Computed values

r2SCAN+U predicts that NaFeTc2O8 [#12] has a net magnetization of 0.20 T and a spin polarization at EF of -100 %.
r2SCAN gives MgHf [P4/nmm] a Hf 5d contribution to N(EF) in states per eV per Hf atom of 0.50.
r2SCAN gives Sr2Pd2Si [#43] a plasma energy ħω_p of 1.11 eV, an rms electron group velocity at EF of 3.37 ×10⁵ m/s, a bulk resistivity × electron mean free path of 149 ×10⁻¹⁶ Ω m², a ħω_p,min of 0.80 eV, a plasma frequency along the direction where it is highest of 1.54 eV and a ρλ product along the best axis of 93.0 ×10⁻¹⁶ Ω m².
r2SCAN+rVV10 gives C10H5BrF6O3S [P-1] an average Bader volume of C of 8.9 Å3, an average Bader volume of H of 6.4 Å3, an average Bader volume of O of 16.5 Å3, an average Bader volume of S of 5.5 Å3, an average Bader volume of Br of 35.8 Å3 and an average Bader volume of F of 14.6 Å3.
r2SCAN predicts that TiNiPdCu [#119] has an average Bader volume of Ti of 9.3 Å3, an average Bader volume of Ni of 13.0 Å3, an average Bader volume of Pd of 17.0 Å3 and an average Bader volume of Cu of 12.4 Å3.
HSE06 gives calcium sulphite (CaSO3) [#40] a computed minimum vertical gap between the valence and conduction bands of 6.32 eV and a computed band gap in the presence of spin-orbit coupling of 6.32 eV.
r2SCAN gives BiTiGeO6 [#163] an occupation n_4s per Ge atom of 0.5, a band center ε_4s − EF of occupied Ge states of -7.88 eV, an occupation n_4p per Ge atom of 0.9, a band center ε_4p − EF of occupied Ge states of -5.16 eV, an occupation n_2p per O atom of 4.9 and a band center ε_2p − EF of occupied O states of -3.15 eV.
r2SCAN+rVV10 gives CsNpSe2 [#194] a volume of 33.9 Å³/atom.
r2SCAN predicts that Fe2MnSn [I4mm] has a CIELAB lightness of 78, a colour parameter a* of 0.00, a CIELAB b* (+ yellow, − blue) of 1 and a C* (CIELAB color) of 1.
r2SCAN predicts that BaCaMg [#107] has an absorption cross section per particle volume (C_abs/V) for a small sphere immersed in water, 400 to 700 nm of 44 μm²/μm³ and an absorption cross section per particle volume (C_abs/V) for a small sphere immersed in water, 700 to 1350 nm of 6.6 μm²/μm³.
r2SCAN+rVV10 predicts that BaLuAgTe3 [#63] has an Ag–Te nearest-neighbor distance of 2.77 Å, a Lu–Te nearest-neighbor distance of 3.06 Å and a Ba–Te nearest-neighbor distance of 3.46 Å.
r2SCAN+rVV10 predicts that Y2InAs [#63] has a band center ε_4s − EF of occupied As states of -10.73 eV, an occupation n_4p per As atom of 4.0 and a band center ε_4p − EF of occupied As states of -2.68 eV.